Relaxed structures from a DFT study of these cases:
- a layer of atomic F on the ferromagnetic Ni(111) surface; 10.5 F atoms/nm²
- subsurface interstitial F under the ferromagnetic Ni(111) surface

They can include metastable forms, forms that only their symmetry keeps from distorting, and reference structures, such as a clean host or a free molecule. Many lattices were held, and may come from another functional. Learned potentials proposed many of the starting structures, and made any amorphous part.

A slab (5 F and 54 Ni atoms, net moment 35.2 μB), relaxed in rev-vdW-DF2 with the first 18 atoms held:
59
Lattice="7.4071 0 0 -3.7035 6.4147 0 0 0 23.6" pbc="T T F"
Ni 0 1.425 5.5
Ni 2.469 1.425 5.5
Ni 4.938 1.425 5.5
Ni -1.234 3.564 5.5
Ni 1.234 3.564 5.5
Ni 3.703 3.564 5.5
Ni -2.469 5.702 5.5
Ni 0 5.702 5.5
Ni 2.469 5.702 5.5
Ni 1.234 0.713 7.516
Ni 3.704 0.713 7.516
Ni 6.172 0.713 7.516
Ni 0 2.851 7.516
Ni 2.469 2.851 7.516
Ni 4.938 2.851 7.516
Ni -1.234 4.989 7.516
Ni 1.234 4.989 7.516
Ni 3.704 4.989 7.516
Ni 0 0.002 9.528
Ni 2.469 0.001 9.536
Ni 4.936 0 9.528
Ni -1.234 2.138 9.536
Ni 1.236 2.138 9.536
Ni 3.703 2.137 9.535
Ni -2.469 4.276 9.536
Ni 0 4.277 9.536
Ni 2.47 4.275 9.528
Ni 2.469 5.702 11.533
Ni 0.008 1.426 11.556
Ni 2.469 1.426 11.568
Ni 4.933 1.421 11.551
Ni -1.234 3.564 11.557
Ni 1.241 3.562 11.551
Ni 3.7 3.557 11.556
Ni -2.47 5.708 11.551
Ni -0.004 5.709 11.556
Ni 6.177 0.71 13.54
Ni 1.235 4.995 13.54
Ni 3.699 4.987 13.54
Ni 1.238 0.723 13.622
Ni 3.693 0.71 13.622
Ni 0.01 2.839 13.569
Ni 2.477 2.844 13.622
Ni 4.923 2.849 13.569
Ni -1.229 5.004 13.569
Ni -0.005 0.013 15.547
Ni -1.216 2.14 15.514
Ni -0.01 4.292 15.514
Ni 2.483 4.275 15.548
Ni 4.931 4.26 15.514
Ni 1.226 6.404 15.548
Ni 1.162 2.154 15.661
Ni 3.754 2.193 15.661
Ni -1.212 6.344 15.661
F 2.47 1.426 16.996
F 2.47 5.703 16.965
F 5.133 1.95 17.086
F 0.687 3.471 17.085
F -2.109 5.271 17.087

A slab (5 F and 54 Ni atoms, net moment 35.2 μB), relaxed in rev-vdW-DF2 with the first 18 atoms held:
59
Lattice="7.4071 0 0 -3.7035 6.4147 0 0 0 23.6" pbc="T T F"
Ni 0 1.425 5.5
Ni 2.469 1.425 5.5
Ni 4.938 1.425 5.5
Ni -1.234 3.564 5.5
Ni 1.234 3.564 5.5
Ni 3.703 3.564 5.5
Ni -2.469 5.702 5.5
Ni 0 5.702 5.5
Ni 2.469 5.702 5.5
Ni 1.234 0.713 7.516
Ni 3.704 0.713 7.516
Ni 6.172 0.713 7.516
Ni 0 2.851 7.516
Ni 2.469 2.851 7.516
Ni 4.938 2.851 7.516
Ni -1.234 4.989 7.516
Ni 1.234 4.989 7.516
Ni 3.704 4.989 7.516
Ni 0.001 0 9.537
Ni 4.938 0 9.535
Ni -1.233 2.14 9.534
Ni 1.234 2.14 9.529
Ni 3.704 2.138 9.527
Ni -2.468 4.276 9.538
Ni 0 4.276 9.535
Ni 2.468 4.275 9.537
Ni -1.236 6.414 9.528
Ni 2.468 1.427 11.537
Ni -0.006 5.698 11.549
Ni 0.001 1.432 11.552
Ni 4.942 1.432 11.55
Ni -1.231 3.564 11.568
Ni 1.228 3.563 11.561
Ni 3.706 3.558 11.553
Ni -2.466 5.695 11.558
Ni 2.467 5.702 11.556
Ni 1.239 0.715 13.546
Ni 3.704 0.715 13.529
Ni 6.163 0.729 13.569
Ni 2.452 2.843 13.562
Ni 0.005 2.86 13.63
Ni 4.946 2.854 13.606
Ni -1.244 4.982 13.624
Ni 1.221 4.977 13.572
Ni 3.712 4.988 13.568
Ni 2.469 0.005 15.542
Ni 4.954 0.017 15.52
Ni 3.725 2.13 15.523
Ni 2.454 4.275 15.524
Ni 3.708 6.394 15.507
Ni 6.125 2.095 15.625
Ni 1.245 2.158 15.62
Ni 0.066 4.303 15.67
Ni 4.877 4.339 15.663
F -0.073 1.207 17.002
F 2.607 1.43 16.978
F -1.265 3.572 16.997
F 3.503 4.319 17.114
F 0.607 5.581 17.097

A slab (5 F and 54 Ni atoms, net moment 35.3 μB), relaxed in rev-vdW-DF2 with the first 18 atoms held:
59
Lattice="7.4071 0 0 -3.7035 6.4147 0 0 0 23.6" pbc="T T F"
Ni 0 1.425 5.5
Ni 2.469 1.425 5.5
Ni 4.938 1.425 5.5
Ni -1.234 3.564 5.5
Ni 1.234 3.564 5.5
Ni 3.703 3.564 5.5
Ni -2.469 5.702 5.5
Ni 0 5.702 5.5
Ni 2.469 5.702 5.5
Ni 1.234 0.713 7.516
Ni 3.704 0.713 7.516
Ni 6.172 0.713 7.516
Ni 0 2.851 7.516
Ni 2.469 2.851 7.516
Ni 4.938 2.851 7.516
Ni -1.234 4.989 7.516
Ni 1.234 4.989 7.516
Ni 3.704 4.989 7.516
Ni 2.469 -0.001 9.531
Ni 4.938 0 9.532
Ni 7.406 0.001 9.536
Ni -1.234 2.138 9.531
Ni 1.234 2.139 9.538
Ni 3.704 2.138 9.535
Ni -2.468 4.277 9.531
Ni 0.002 4.275 9.529
Ni 2.469 4.277 9.538
Ni -1.23 3.56 11.544
Ni 0.006 5.7 11.544
Ni -0.004 1.427 11.562
Ni 2.469 1.422 11.553
Ni 4.944 1.422 11.555
Ni 1.235 3.564 11.562
Ni 3.707 3.566 11.553
Ni -2.476 5.706 11.551
Ni 2.466 5.704 11.563
Ni -1.233 4.988 13.525
Ni 1.226 0.71 13.587
Ni 3.726 0.705 13.56
Ni 6.167 0.715 13.622
Ni 4.956 2.836 13.56
Ni 0.004 2.855 13.595
Ni 2.464 2.854 13.567
Ni 1.234 4.984 13.601
Ni 3.701 4.997 13.59
Ni 2.452 0.002 15.505
Ni 3.732 2.122 15.517
Ni 4.929 4.291 15.506
Ni 4.923 0.037 15.638
Ni 6.137 2.131 15.634
Ni 1.285 2.166 15.583
Ni 2.469 4.215 15.593
Ni -0.004 4.279 15.585
Ni -3.637 6.377 15.614
F 0.125 1.44 16.994
F -1.47 3.594 17.006
F 2.516 5.595 16.995
F -0.147 5.938 17.017
F 2.738 2.718 17.065

A slab (5 F and 54 Ni atoms, net moment 33.4 μB), relaxed in rev-vdW-DF2 with the first 18 atoms held:
59
Lattice="7.4071 0 0 -3.7035 6.4147 0 0 0 23.6" pbc="T T F"
Ni 0 1.425 5.5
Ni 2.469 1.425 5.5
Ni 4.938 1.425 5.5
Ni -1.234 3.564 5.5
Ni 1.234 3.564 5.5
Ni 3.703 3.564 5.5
Ni -2.469 5.702 5.5
Ni 0 5.702 5.5
Ni 2.469 5.702 5.5
Ni 1.234 0.713 7.516
Ni 3.704 0.713 7.516
Ni 6.172 0.713 7.516
Ni 0 2.851 7.516
Ni 2.469 2.851 7.516
Ni 4.938 2.851 7.516
Ni -1.234 4.989 7.516
Ni 1.234 4.989 7.516
Ni 3.704 4.989 7.516
Ni 2.47 0.002 9.532
Ni 4.938 0.001 9.532
Ni 7.405 0.001 9.531
Ni 1.236 2.139 9.53
Ni 3.704 2.138 9.531
Ni 6.172 2.137 9.532
Ni 0 4.277 9.543
Ni 2.469 4.275 9.53
Ni 4.937 4.275 9.532
Ni 0.001 1.428 11.547
Ni -2.468 5.701 11.542
Ni 2.467 5.7 11.547
Ni 2.472 1.426 11.553
Ni 4.936 1.427 11.553
Ni -1.235 3.565 11.557
Ni 1.234 3.564 11.554
Ni 3.705 3.561 11.553
Ni -0.002 5.701 11.557
Ni 1.244 0.733 13.555
Ni 3.709 0.731 13.583
Ni 6.155 0.723 13.559
Ni 0.007 2.843 13.577
Ni 2.487 2.841 13.581
Ni 4.925 2.837 13.583
Ni -1.245 4.995 13.593
Ni 1.245 4.987 13.577
Ni 3.691 4.971 13.555
Ni 7.405 0.001 15.471
Ni -2.46 4.289 15.54
Ni -0.063 4.313 15.539
Ni -1.241 6.4 15.54
Ni 4.951 0 15.559
Ni -1.228 2.127 15.559
Ni 1.223 2.109 15.587
Ni 2.489 4.3 15.587
F 1.124 3.627 16.942
F 2.481 1.263 17.072
F 3.85 3.634 17.072
Ni 4.274 1.808 17.333
F 4.744 0.025 17.489
F 6.053 2.295 17.489

A slab (5 F and 54 Ni atoms, net moment 34 μB), relaxed in rev-vdW-DF2 with the first 18 atoms held:
59
Lattice="7.4071 0 0 -3.7035 6.4147 0 0 0 23.6" pbc="T T F"
Ni 0 1.425 5.5
Ni 2.469 1.425 5.5
Ni 4.938 1.425 5.5
Ni -1.234 3.564 5.5
Ni 1.234 3.564 5.5
Ni 3.703 3.564 5.5
Ni -2.469 5.702 5.5
Ni 0 5.702 5.5
Ni 2.469 5.702 5.5
Ni 1.234 0.713 7.516
Ni 3.704 0.713 7.516
Ni 6.172 0.713 7.516
Ni 0 2.851 7.516
Ni 2.469 2.851 7.516
Ni 4.938 2.851 7.516
Ni -1.234 4.989 7.516
Ni 1.234 4.989 7.516
Ni 3.704 4.989 7.516
Ni 2.468 0 9.527
Ni -1.234 2.137 9.525
Ni 1.235 2.14 9.527
Ni 3.705 2.137 9.527
Ni 0.001 4.277 9.525
Ni 2.47 4.279 9.545
Ni 4.937 4.277 9.525
Ni 1.236 6.413 9.545
Ni 3.701 6.414 9.545
Ni -0.005 1.427 11.545
Ni 2.47 1.426 11.54
Ni -1.234 3.564 11.538
Ni 3.708 3.568 11.545
Ni 0.002 5.697 11.545
Ni 4.949 1.421 11.55
Ni 1.233 3.575 11.551
Ni -2.478 5.695 11.551
Ni 2.469 5.702 11.598
Ni 1.223 0.702 13.545
Ni 3.721 0.709 13.545
Ni 0.021 2.846 13.531
Ni 4.924 2.837 13.53
Ni 2.466 2.868 13.545
Ni -1.239 5.011 13.531
Ni 6.185 0.74 13.633
Ni 1.205 4.986 13.635
Ni 3.721 4.966 13.633
Ni 3.722 2.146 15.513
Ni 1.221 2.152 15.513
Ni -1.237 6.396 15.513
Ni 4.981 0.086 15.582
F -1.239 3.559 15.576
Ni 2.378 4.271 15.583
Ni -3.651 6.337 15.582
Ni -0.977 1.923 16.485
Ni 4.625 4.166 16.485
Ni 0.061 4.6 16.474
F 2.471 1.427 16.953
F -0.271 0.55 17.442
F 3.083 4.239 17.443
F 0.891 5.899 17.437

A slab (5 F and 54 Ni atoms, net moment 35.3 μB), relaxed in rev-vdW-DF2 with the first 18 atoms held:
59
Lattice="7.4071 0 0 -3.7035 6.4147 0 0 0 23.6" pbc="T T F"
Ni 0 1.425 5.5
Ni 2.469 1.425 5.5
Ni 4.938 1.425 5.5
Ni -1.234 3.564 5.5
Ni 1.234 3.564 5.5
Ni 3.703 3.564 5.5
Ni -2.469 5.702 5.5
Ni 0 5.702 5.5
Ni 2.469 5.702 5.5
Ni 1.234 0.713 7.516
Ni 3.704 0.713 7.516
Ni 6.172 0.713 7.516
Ni 0 2.851 7.516
Ni 2.469 2.851 7.516
Ni 4.938 2.851 7.516
Ni -1.234 4.989 7.516
Ni 1.234 4.989 7.516
Ni 3.704 4.989 7.516
Ni 0 0.001 9.53
Ni 2.47 0.002 9.533
Ni 4.938 0 9.531
Ni -1.234 2.138 9.534
Ni 1.235 2.139 9.535
Ni 3.703 2.136 9.528
Ni -2.468 4.275 9.539
Ni 0.001 4.276 9.536
Ni 2.467 4.274 9.529
Ni 3.706 3.557 11.541
Ni -2.466 5.701 11.548
Ni 2.469 5.7 11.544
Ni -0.001 1.428 11.552
Ni 2.471 1.426 11.559
Ni 4.932 1.424 11.551
Ni -1.233 3.563 11.56
Ni 1.234 3.56 11.563
Ni 0.002 5.706 11.553
Ni 3.696 4.972 13.544
Ni 1.239 0.734 13.56
Ni 3.687 0.73 13.609
Ni 6.155 0.726 13.555
Ni 0.009 2.845 13.597
Ni 4.94 2.838 13.579
Ni 2.464 2.852 13.577
Ni -1.237 4.991 13.577
Ni 1.243 4.981 13.563
Ni 3.692 6.412 15.446
Ni -2.431 4.302 15.53
Ni -0.021 4.286 15.545
Ni 4.941 0.02 15.566
Ni -1.224 2.118 15.574
Ni 3.702 2.131 15.641
Ni 2.473 4.316 15.623
Ni -1.262 6.4 15.576
F 1.839 2.484 16.496
F 1.085 5.085 17.034
F 4.041 3.62 17.054
Ni 0.705 1.133 17.387
F 2.2 0.042 17.509
F -0.858 2.113 17.484

A slab (5 F and 54 Ni atoms, net moment 35.3 μB), relaxed in rev-vdW-DF2 with the first 18 atoms held:
59
Lattice="7.4071 0 0 -3.7035 6.4147 0 0 0 23.6" pbc="T T F"
Ni 0 1.425 5.5
Ni 2.469 1.425 5.5
Ni 4.938 1.425 5.5
Ni -1.234 3.564 5.5
Ni 1.234 3.564 5.5
Ni 3.703 3.564 5.5
Ni -2.469 5.702 5.5
Ni 0 5.702 5.5
Ni 2.469 5.702 5.5
Ni 1.234 0.713 7.516
Ni 3.704 0.713 7.516
Ni 6.172 0.713 7.516
Ni 0 2.851 7.516
Ni 2.469 2.851 7.516
Ni 4.938 2.851 7.516
Ni -1.234 4.989 7.516
Ni 1.234 4.989 7.516
Ni 3.704 4.989 7.516
Ni 0.001 0 9.535
Ni 2.466 0.002 9.537
Ni 4.938 0.001 9.528
Ni -1.234 2.138 9.54
Ni 1.235 2.138 9.534
Ni 3.7 2.139 9.532
Ni -2.471 4.28 9.532
Ni 0 4.277 9.528
Ni 2.468 4.277 9.528
Ni 4.935 1.426 11.545
Ni -1.235 3.567 11.545
Ni 1.233 3.567 11.547
Ni 3.701 3.566 11.546
Ni 0.001 5.702 11.544
Ni 2.466 5.703 11.547
Ni 0.003 1.425 11.559
Ni 2.465 1.423 11.567
Ni -2.468 5.708 11.567
Ni 1.247 0.707 13.634
Ni 3.684 0.709 13.573
Ni 6.174 0.701 13.561
Ni 2.467 2.842 13.57
Ni 0.012 2.859 13.561
Ni 4.918 2.865 13.558
Ni -1.239 5.01 13.573
Ni 1.238 4.989 13.573
Ni 3.712 4.997 13.57
Ni -1.233 2.139 15.465
Ni -0.003 4.297 15.538
Ni 2.422 4.306 15.548
Ni 1.215 6.41 15.537
Ni 7.358 0.02 15.594
Ni 3.696 2.077 15.556
Ni 1.195 2.173 15.594
Ni -2.418 4.318 15.556
F 3.654 3.595 16.912
F 3.889 0.721 17.091
F -1.145 4.828 17.092
Ni 1.956 0.297 17.226
F 1.42 2.136 17.476
F -3.61 6.26 17.477

A slab (5 F and 54 Ni atoms, net moment 35.1 μB), relaxed in rev-vdW-DF2 with the first 18 atoms held:
59
Lattice="7.4071 0 0 -3.7035 6.4147 0 0 0 23.6" pbc="T T F"
Ni 0 1.425 5.5
Ni 2.469 1.425 5.5
Ni 4.938 1.425 5.5
Ni -1.234 3.564 5.5
Ni 1.234 3.564 5.5
Ni 3.703 3.564 5.5
Ni -2.469 5.702 5.5
Ni 0 5.702 5.5
Ni 2.469 5.702 5.5
Ni 1.234 0.713 7.516
Ni 3.704 0.713 7.516
Ni 6.172 0.713 7.516
Ni 0 2.851 7.516
Ni 2.469 2.851 7.516
Ni 4.938 2.851 7.516
Ni -1.234 4.989 7.516
Ni 1.234 4.989 7.516
Ni 3.704 4.989 7.516
Ni 2.473 0.001 9.528
Ni 4.933 0.002 9.533
Ni -1.235 2.139 9.54
Ni 1.235 2.14 9.535
Ni 3.704 2.147 9.53
Ni -2.461 4.277 9.528
Ni 0 4.274 9.542
Ni 2.461 4.28 9.53
Ni 3.703 6.411 9.532
Ni 2.48 1.425 11.546
Ni 3.706 3.55 11.496
Ni -2.447 5.714 11.526
Ni 2.452 5.722 11.538
Ni 0 1.418 11.553
Ni 4.927 1.436 11.559
Ni -1.233 3.552 11.584
Ni 1.231 3.559 11.576
Ni 0.003 5.695 11.567
F 3.747 4.486 13.396
Ni 1.27 0.714 13.526
Ni 6.118 0.734 13.538
Ni 3.702 0.689 13.596
Ni 0.002 2.816 13.618
Ni 2.432 2.796 13.621
Ni -1.21 4.968 13.593
Ni 1.239 4.962 13.601
Ni 4.992 2.82 13.737
Ni 3.672 6.009 15.13
Ni 1.197 1.946 15.6
Ni 3.706 2.026 15.631
Ni -0.016 4.147 15.581
Ni -1.332 6.306 15.596
Ni 1.291 6.314 15.567
Ni 6.207 1.969 15.686
Ni 2.389 4.122 15.755
Ni 4.993 4.082 15.855
F 0.045 5.652 16.991
F 2.512 2.677 17.129
Ni 0.355 0.058 17.341
F -0.658 1.601 17.552
F -2.623 4.801 17.664

A slab (5 F and 54 Ni atoms, net moment 35.1 μB), relaxed in rev-vdW-DF2 with the first 18 atoms held:
59
Lattice="7.4071 0 0 -3.7035 6.4147 0 0 0 23.6" pbc="T T F"
Ni 0 1.425 5.5
Ni 2.469 1.425 5.5
Ni 4.938 1.425 5.5
Ni -1.234 3.564 5.5
Ni 1.234 3.564 5.5
Ni 3.703 3.564 5.5
Ni -2.469 5.702 5.5
Ni 0 5.702 5.5
Ni 2.469 5.702 5.5
Ni 1.234 0.713 7.516
Ni 3.704 0.713 7.516
Ni 6.172 0.713 7.516
Ni 0 2.851 7.516
Ni 2.469 2.851 7.516
Ni 4.938 2.851 7.516
Ni -1.234 4.989 7.516
Ni 1.234 4.989 7.516
Ni 3.704 4.989 7.516
Ni 4.94 0 9.534
Ni 1.224 2.136 9.526
Ni 3.704 2.141 9.525
Ni 6.165 2.145 9.529
Ni -2.468 4.276 9.545
Ni -0.001 4.276 9.544
Ni 2.469 4.27 9.535
Ni -1.235 6.413 9.533
Ni 3.704 6.406 9.529
Ni 0.015 1.44 11.49
Ni 2.463 1.44 11.525
Ni 4.913 1.438 11.532
Ni 2.467 5.673 11.538
Ni -1.232 3.573 11.591
Ni 1.228 3.555 11.565
Ni 3.715 3.562 11.576
Ni -2.457 5.7 11.573
Ni 0.005 5.705 11.561
F 6.545 1.009 13.323
Ni 3.655 0.763 13.514
Ni 1.253 4.96 13.545
Ni 1.279 0.721 13.589
Ni 2.482 2.874 13.589
Ni -1.199 5.011 13.648
Ni 3.742 4.976 13.585
Ni 0.008 2.918 13.737
Ni 4.949 2.858 13.658
Ni 5.107 0.167 15.21
Ni 0.076 0.036 15.585
Ni 2.55 0.019 15.585
Ni 3.812 2.144 15.632
Ni 1.289 2.177 15.623
Ni -2.347 4.35 15.622
Ni 2.523 4.399 15.579
Ni 0.123 4.38 15.707
Ni -1.111 2.23 15.846
F 3.821 3.706 17.028
F 2.419 1.326 17.062
Ni 1.909 6.245 17.408
F 0.788 4.773 17.555
F 6.35 1.498 17.683

A slab (5 F and 54 Ni atoms, net moment 35.1 μB), relaxed in rev-vdW-DF2 with the first 18 atoms held:
59
Lattice="7.4071 0 0 -3.7035 6.4147 0 0 0 23.6" pbc="T T F"
Ni 0 1.425 5.5
Ni 2.469 1.425 5.5
Ni 4.938 1.425 5.5
Ni -1.234 3.564 5.5
Ni 1.234 3.564 5.5
Ni 3.703 3.564 5.5
Ni -2.469 5.702 5.5
Ni 0 5.702 5.5
Ni 2.469 5.702 5.5
Ni 1.234 0.713 7.516
Ni 3.704 0.713 7.516
Ni 6.172 0.713 7.516
Ni 0 2.851 7.516
Ni 2.469 2.851 7.516
Ni 4.938 2.851 7.516
Ni -1.234 4.989 7.516
Ni 1.234 4.989 7.516
Ni 3.704 4.989 7.516
Ni 0.003 0.003 9.533
Ni 4.944 0.006 9.53
Ni 1.233 2.135 9.528
Ni 3.704 2.138 9.536
Ni 6.17 2.14 9.542
Ni -2.469 4.277 9.54
Ni -0.005 4.269 9.527
Ni 2.466 4.278 9.531
Ni -1.228 6.41 9.531
Ni 2.461 1.418 11.548
Ni 1.232 3.539 11.525
Ni -0.014 5.708 11.496
Ni 2.493 5.707 11.539
Ni -0.01 1.426 11.567
Ni 4.933 1.431 11.577
Ni -1.248 3.569 11.583
Ni 3.694 3.568 11.554
Ni -2.456 5.706 11.56
F 0.758 5.201 13.389
Ni 2.447 2.824 13.527
Ni 3.742 5.028 13.539
Ni 1.211 0.728 13.596
Ni 6.142 0.724 13.602
Ni 3.671 0.777 13.622
Ni -0.036 2.842 13.592
Ni 4.902 2.87 13.619
Ni -1.295 4.96 13.741
Ni 2.137 4.505 15.139
Ni 7.289 0.007 15.567
Ni 2.367 0.059 15.632
Ni 6.065 2.222 15.581
Ni 1.182 2.28 15.595
Ni 3.55 2.271 15.604
Ni 4.842 0.149 15.747
Ni 4.771 4.336 15.69
Ni -0.199 4.332 15.861
F -0.07 1.417 16.992
F 3.53 0.777 17.125
Ni 2.338 3.942 17.348
F 4.181 4.045 17.556
F 0.528 4.156 17.67

A slab (5 F and 54 Ni atoms, net moment 35.1 μB), relaxed in rev-vdW-DF2 with the first 18 atoms held:
59
Lattice="7.4071 0 0 -3.7035 6.4147 0 0 0 23.6" pbc="T T F"
Ni 0 1.425 5.5
Ni 2.469 1.425 5.5
Ni 4.938 1.425 5.5
Ni -1.234 3.564 5.5
Ni 1.234 3.564 5.5
Ni 3.703 3.564 5.5
Ni -2.469 5.702 5.5
Ni 0 5.702 5.5
Ni 2.469 5.702 5.5
Ni 1.234 0.713 7.516
Ni 3.704 0.713 7.516
Ni 6.172 0.713 7.516
Ni 0 2.851 7.516
Ni 2.469 2.851 7.516
Ni 4.938 2.851 7.516
Ni -1.234 4.989 7.516
Ni 1.234 4.989 7.516
Ni 3.704 4.989 7.516
Ni 4.933 0.002 9.535
Ni -1.234 2.139 9.542
Ni 1.233 2.14 9.533
Ni 3.706 2.149 9.526
Ni -2.461 4.278 9.531
Ni 0 4.276 9.545
Ni 2.463 4.279 9.53
Ni -1.234 6.412 9.527
Ni 3.702 6.413 9.533
Ni 2.485 1.424 11.524
Ni 3.708 3.533 11.502
Ni -2.441 5.718 11.53
Ni 2.439 5.719 11.536
Ni 0.001 1.421 11.56
Ni 4.936 1.436 11.562
Ni -1.226 3.555 11.589
Ni 1.228 3.554 11.575
Ni -0.006 5.693 11.576
F 3.814 4.651 13.261
Ni 1.309 0.744 13.516
Ni 6.136 0.725 13.544
Ni 3.72 0.696 13.586
Ni 0.001 2.819 13.647
Ni 2.464 2.819 13.583
Ni 1.208 4.966 13.583
Ni 4.98 2.822 13.721
Ni -1.227 4.979 13.66
Ni 3.764 6.204 15.211
Ni 1.213 2.073 15.58
Ni 3.712 2.086 15.61
Ni 0.009 4.147 15.623
Ni 2.473 4.207 15.558
Ni -1.28 6.331 15.627
Ni 1.316 6.319 15.58
Ni 6.199 1.999 15.698
Ni 4.954 4.141 15.825
F 0.077 5.539 17.03
F 2.417 1.527 17.054
Ni 3.215 5.962 17.405
F 6.218 1.26 17.556
F 4.273 4.472 17.658

A slab (5 F and 54 Ni atoms, net moment 35.2 μB), relaxed in rev-vdW-DF2 with the first 18 atoms held:
59
Lattice="7.4071 0 0 -3.7035 6.4147 0 0 0 23.6" pbc="T T F"
Ni 0 1.425 5.5
Ni 2.469 1.425 5.5
Ni 4.938 1.425 5.5
Ni -1.234 3.564 5.5
Ni 1.234 3.564 5.5
Ni 3.703 3.564 5.5
Ni -2.469 5.702 5.5
Ni 0 5.702 5.5
Ni 2.469 5.702 5.5
Ni 1.234 0.713 7.516
Ni 3.704 0.713 7.516
Ni 6.172 0.713 7.516
Ni 0 2.851 7.516
Ni 2.469 2.851 7.516
Ni 4.938 2.851 7.516
Ni -1.234 4.989 7.516
Ni 1.234 4.989 7.516
Ni 3.704 4.989 7.516
Ni 4.936 0 9.544
Ni 7.405 0.002 9.537
Ni 1.236 2.14 9.529
Ni 3.704 2.137 9.535
Ni 6.167 2.135 9.533
Ni -2.461 4.272 9.527
Ni 0.005 4.28 9.531
Ni 2.472 4.28 9.531
Ni -1.232 6.414 9.533
Ni -0.001 1.388 11.521
Ni -1.259 3.584 11.514
Ni 1.268 3.575 11.53
Ni 3.723 3.561 11.545
Ni -2.47 5.687 11.545
Ni 2.465 1.422 11.55
Ni 4.929 1.424 11.582
Ni -0.005 5.693 11.581
Ni 2.457 5.701 11.575
F -0.299 2.794 13.27
Ni 1.247 0.637 13.534
Ni 2.544 2.868 13.518
Ni 3.676 0.715 13.583
Ni 6.117 0.664 13.645
Ni -1.258 5.004 13.649
Ni 1.203 4.966 13.608
Ni 3.688 4.986 13.565
Ni 4.938 2.825 13.722
Ni 0.89 2.358 15.093
Ni 2.303 0.144 15.622
Ni 4.847 0.074 15.594
Ni 7.339 0.099 15.596
Ni 3.558 2.2 15.64
Ni 2.348 4.302 15.567
Ni 4.844 4.328 15.624
Ni -0.119 4.359 15.719
Ni 5.998 2.195 15.866
F 3.562 5.034 17.042
F -0.092 5.839 17.065
Ni 1.211 1.844 17.304
F 3.024 2.133 17.529
F -0.621 1.837 17.639

A slab (5 F and 54 Ni atoms, net moment 35.1 μB), relaxed in rev-vdW-DF2 with the first 18 atoms held:
59
Lattice="7.4071 0 0 -3.7035 6.4147 0 0 0 23.6" pbc="T T F"
Ni 0 1.425 5.5
Ni 2.469 1.425 5.5
Ni 4.938 1.425 5.5
Ni -1.234 3.564 5.5
Ni 1.234 3.564 5.5
Ni 3.703 3.564 5.5
Ni -2.469 5.702 5.5
Ni 0 5.702 5.5
Ni 2.469 5.702 5.5
Ni 1.234 0.713 7.516
Ni 3.704 0.713 7.516
Ni 6.172 0.713 7.516
Ni 0 2.851 7.516
Ni 2.469 2.851 7.516
Ni 4.938 2.851 7.516
Ni -1.234 4.989 7.516
Ni 1.234 4.989 7.516
Ni 3.704 4.989 7.516
Ni 0.004 0.003 9.535
Ni 4.943 0.003 9.531
Ni -1.235 2.138 9.545
Ni 1.232 2.14 9.527
Ni 3.706 2.139 9.532
Ni -2.468 4.276 9.542
Ni -0.003 4.269 9.531
Ni 2.468 4.278 9.533
Ni -1.227 6.407 9.526
Ni 2.459 1.412 11.524
Ni 1.235 3.529 11.53
Ni -0.031 5.714 11.503
Ni 2.5 5.72 11.536
Ni -0.005 1.435 11.576
Ni 4.933 1.435 11.574
Ni -1.246 3.559 11.589
Ni 3.699 3.564 11.559
Ni -2.46 5.698 11.561
F 0.907 5.044 13.241
Ni 2.461 2.768 13.517
Ni 3.734 5.014 13.545
Ni 1.213 0.706 13.586
Ni 3.68 0.729 13.58
Ni 6.167 0.745 13.583
Ni 4.911 2.865 13.646
Ni -0.011 2.85 13.664
Ni -1.278 4.967 13.718
Ni 2.265 4.323 15.214
Ni 4.881 0.024 15.549
Ni 2.425 0.014 15.608
Ni 1.19 2.216 15.632
Ni 3.663 2.183 15.578
Ni 6.059 2.192 15.622
Ni 3.584 6.388 15.579
Ni 4.811 4.32 15.697
Ni -0.117 4.325 15.817
F -0.171 1.442 17.028
F 2.589 1.416 17.053
Ni 2.327 4.929 17.406
F 4.162 4.683 17.554
F 0.506 4.761 17.653

A slab (5 F and 54 Ni atoms, net moment 35.5 μB), relaxed in rev-vdW-DF2 with the first 18 atoms held:
59
Lattice="7.4071 0 0 -3.7035 6.4147 0 0 0 23.6" pbc="T T F"
Ni 0 1.425 5.5
Ni 2.469 1.425 5.5
Ni 4.938 1.425 5.5
Ni -1.234 3.564 5.5
Ni 1.234 3.564 5.5
Ni 3.703 3.564 5.5
Ni -2.469 5.702 5.5
Ni 0 5.702 5.5
Ni 2.469 5.702 5.5
Ni 1.234 0.713 7.516
Ni 3.704 0.713 7.516
Ni 6.172 0.713 7.516
Ni 0 2.851 7.516
Ni 2.469 2.851 7.516
Ni 4.938 2.851 7.516
Ni -1.234 4.989 7.516
Ni 1.234 4.989 7.516
Ni 3.704 4.989 7.516
Ni 1.236 2.139 9.528
Ni 3.705 2.139 9.54
Ni 6.17 2.12 9.515
Ni 0.016 4.287 9.516
Ni 2.476 4.282 9.539
Ni 4.936 4.279 9.516
Ni -1.233 6.413 9.546
Ni 3.703 6.406 9.541
Ni 4.939 0 9.555
Ni -1.257 3.58 11.408
Ni 0.006 1.393 11.526
Ni 1.266 3.571 11.535
Ni 2.463 1.428 11.557
Ni 4.929 1.43 11.589
Ni 3.724 3.574 11.573
Ni -2.463 5.685 11.579
Ni -0.005 5.699 11.596
Ni 2.461 5.7 11.603
F -0.62 3.176 13.246
Ni 1.22 0.69 13.538
Ni 2.512 2.877 13.526
Ni 3.669 0.717 13.593
Ni 6.12 0.7 13.626
Ni 3.68 5.017 13.645
Ni 1.224 4.979 13.657
Ni 4.855 2.818 13.804
Ni -1.27 5.065 13.814
Ni 0.576 2.59 14.739
Ni 2.291 0.122 15.641
Ni 4.835 0.055 15.606
Ni 7.306 0.156 15.587
Ni 3.526 2.157 15.644
Ni 2.293 4.246 15.666
Ni 4.793 4.365 15.754
Ni 5.943 2.217 15.94
Ni -0.197 4.443 16.034
Ni 1.019 2.508 16.924
F 3.507 4.371 17.215
F 2.572 1.354 17.258
F 0.643 5.649 17.304
F -0.419 1.206 17.384
